the gas-phase ion-pair formation e⁻ + AlH(SH) → AlH⁺ + SH⁻ + e⁻ was studied in CCSD(T)//ωB97X-D3(BJ) (remark: not checked against measurements), where its minimum energy thermochemically required for the reaction at 0 K equals 8.62 eV.
the gas-phase dissociative ionization e⁻ + Ta(NtBu)Br → TaBr⁺ + NtBu + 2 e⁻ was studied in r²SCAN-D4//ωB97X-D3(BJ) (remark: not checked against measurements; a ground state's spin is unsure), where its minimum energy thermochemically required for the reaction at 0 K equals 13.20 eV.
the gas-phase reaction e + HfCl2I → HfCl2 + I⁺ + 2e was studied in PBE0-D3(BJ)//ωB97X-D3(BJ) (remark: not checked against measurements; includes a large, rough spin-orbit shift), where its minimum energy thermochemically required for the reaction at 0 K equals 14.12 eV.
the gas-phase dissociative ionization e⁻ + GaHMe → GaH + CH3⁺ + 2 e⁻ was studied in PBE0-D3(BJ)//ωB97X-D3(BJ) (remark: not checked against measurements), where its minimum energy thermochemically required for the reaction at 0 K equals 11.51 eV.
Within CCSD(T)//ωB97X-D3(BJ), the gas-phase reaction e + Y(SiH3)Cl2 → Y(SiH3)Cl + Cl⁺ + 2e (remark: not checked against measurements) is found to have a minimum energy thermochemically required for the reaction at 0 K of 18.31 eV.
the gas-phase reaction e + InClI → InI + Cl⁺ + 2e was studied in CCSD(T)//ωB97X-D3(BJ) (remark: not checked against measurements), where its minimum energy thermochemically required for the reaction at 0 K equals 14.85 eV.
Within r²SCAN-D4//ωB97X-D3(BJ), dissociative electron attachment to gas-phase SiF3 yielding SiF2⁻ + F (remark: not checked against measurements) is found to have a minimum energy thermochemically required for the reaction at 0 K of 4.29 eV.
Within ωB97M-V//ωB97X-D3(BJ), e + LaCl2I → Cl + LaClI+ + 2e (dissociative ionization, gas phase) (remark: not checked against measurements) is found to have a minimum energy thermochemically required for the reaction at 0 K of 11.29 eV.